Formula	Symmetry	System	Functional	Remark	Result
self-trapped holes (a peroxide at charge +2) in amorphous Ga-Zn oxide (Ga:Zn = 2:1)	-	charge +2, as a peroxide ion, with O bonded to Ga at 1.94 Å, Zn at 2.04 Å, and O bonded to Ga at 2.05 Å, Zn at 2.06 Å, Zn at 2.33 Å	r2SCAN	a learned potential made the glass; the holes would rather be in the valence band	oxygen–oxygen bond length 1.497 Å; highest harmonic wavenumber of the defect with the host atoms frozen 825 cm-1; average partial charge of that oxygen from Bader analysis -0.71 e
wurtzite aluminum nitride	P6₃mc, #186	vanadium incorporated on the Al sublattice, +2 charge state, 1 × 10²⁰ defects per cm³, excluding phonon scattering by free carriers	HSE06 (partly with r2SCAN force constants) + T-matrix and Boltzmann transport	the same calculation in r2SCAN missed its lab check on dopants that give free carriers; the defect's scattering is probably a little low	average rate of phonon scattering by defects at 2 THz 0.26 ns⁻¹; average rate of phonon scattering by defects at 3 THz 1.4 ns⁻¹; average rate of phonon scattering by defects at 4 THz 4.9 ns⁻¹; average rate of phonon scattering by defects at 6 THz 39 ns⁻¹; average rate of phonon scattering by defects at 8 THz 70 ns⁻¹; average rate of phonon scattering by defects at 12 THz 120 ns⁻¹
Hf₂Si₂O₅N₂ in the amorphous state	-	reaction Hf-N + H2O → Hf-OH + H-N of one molecule with one Hf-N bond, attack on Hf bonded to 5 O and 2 N at one representative 2.08 Å bond, leaving N bonded to 1 Si and 2 Hf, its other bonds at 106° and 122° to the attacked one	r2SCAN on r2SCAN+rVV10 geometries	the same calculation in r2SCAN+rVV10 missed its lab check on reaction energies; a learned potential made the glass; other bonds change too; the search is unsure in glasses with a metal; the attacked bond doesn't fully break	net reaction energy E_rxn (reference: molecule in vacuum and empty glass matrix, negative values favorable) 0.46 eV
amorphous InGaZnO_x (In/Ga/Zn molar ratio 3/1/1)	-	O atom (bonded to 3 In; 3.01 Å from the defect) at an O vacancy holding two H (charge +2; as one H on metal and a hydroxyl; the missing O was bonded to 3 In and 1 Ga; nearest metals Ga at 1.7 Å, In at 2.3 Å, In at 2.6 Å, In at 2.9 Å and In at 3.3 Å)	r2SCAN	such values missed their lab check; a learned potential made the glass	¹⁷O quadrupole coupling constant (C_Q) 4.50 MHz; electric-field-gradient (EFG) asymmetry η 0.33